r2SCAN run on NaBiSn2Te4 (space group C2/m, monoclinic) finished: electronic contribution to the dielectric constant = 26.87
BEEF-vdW run on Ca3InAs3 (space group Pnma) finished: average volume per atom = 26.9 Å³/atom